Crystal, Method, Remark, Result
cubic tantalum nitride (100) grown on rock-salt sodium iodide (100), r2SCAN+rVV10, -, shortest interfacial contact distance 3.24 Å; interface dipole Δ 0.613 eV
cubic cobalt aluminide (110) grown on hexagonal gallium(II) sulfide (0001), r2SCAN+rVV10, this method failed a lab check: work of separation, work of separation 0.584 J/m²